## MgMn$_{6}$Sn$_{6}$ in P6/mmm
r2SCAN results
Mn quadrupolar coupling constant C$_{Q}$ (absolute value): 37.5 MHz
highest pure quadrupole resonance frequency of manganese: 10.5 MHz

## CuMgScS$_{3}$ in P2$_{1}$/m
HSE06 results
calculated minimum direct band gap: 1.49 eV
calculated band gap in the presence of spin-orbit coupling: 1.47 eV